DFT results

BLYP gives Ga2AgCuBr8 (C2) (pressurized to 1.5 GPa) a calculated electronic band gap of 1.8 eV.
r²SCAN+D3(BJ) predicts that PdNb2S4TeSe (Cm) has a calculated electronic band gap of 0.0 eV.
LDA predicts that KYSe2 (R3m) has a calculated electronic band gap of 1.9 eV.
HSE06 predicts that Ga2PtS4 (C2/m) (remark: doubtful: a missing or small moment may come from starting with too little spin, or none) has a calculated electronic band gap of 0.0 eV.
HSE06+D3 predicts that SnTiZrSe6 (P3m1) (+1% uniaxial deformation along [0001]) has a calculated electronic band gap of 0.7 eV.
RS-DDH gives VLuO4 (P2/c) a calculated electronic band gap of 3.5 eV. In experiments on VLuO4 (I41/amd), the band gap is 3.8 eV (single crystal).
HISS gives Sn2Mg2P3As (C2) (ε_biax = +0.75% in the (001) plane) a calculated electronic band gap of 2.3 eV.
MS2 predicts that LiGeP (P3m1) has a calculated electronic band gap of 0.9 eV.
AM05 predicts that Ga9NAs8 (P31m) (ε_biax = +2.4% in the (10-10) plane) has a calculated electronic band gap of 0.0 eV.
vdW-DF3-opt2 gives YLa3S6 (P3m1) a calculated electronic band gap of 2.1 eV.
DD-PBE0 gives Mo2WSe2Te4 (P-6m2) (ε_biax = -1.5% in the (0001) plane) a calculated electronic band gap of 1.0 eV.
WC gives Cu2NbTi3 (P4/mmm) (same cell size and shape as Ti3NbPd2) a calculated electronic band gap of 0.0 eV.
PBEsol gives orthorhombic CrB (under +0.75% shear between [001] and [010]) a calculated electronic band gap of 0.0 eV. Experimentally, unstrained CrB (orthorhombic, Bf type, Cmcm) has a band gap of 0 eV (metallic, no gap).
HSE06 gives PbTl2I4 (C2/m) a calculated electronic band gap of 2.7 eV.
HSE06 predicts that stannite Cu2HgGeS4 (I-42m) has a calculated electronic band gap of 1.1 eV. When Cu2HgGeS4 (high-temperature orthorhombic, Pmn21) is measured, the band gap is 1.6 eV.
HSE06+D3(BJ) predicts that Pt4Se3S5 (Pm) has a calculated electronic band gap of 0.7 eV.